DFT results

According to HSE06 hybrid DFT, Ca(Zr)-H(i) in monoclinic ZrO2 (charge 0, spin 1/2, about C1 symmetry, nucleus: Zr with 7 O at 2.05 to 2.32 Å, 2.14 Å from the atom with the most spin) (remark: this charge is never the stable one; the isotropic part is numerically unsure by about 3 MHz; the isotropic part lacks core polarization) has a zirconium-91 principal hyperfine coupling (smallest in magnitude) of 9.36 MHz, a ⁹¹Zr hyperfine interaction tensor eigenvalue of second-largest magnitude of 9.93 MHz and a largest-magnitude principal value of the ⁹¹Zr hyperfine tensor of 11.1 MHz.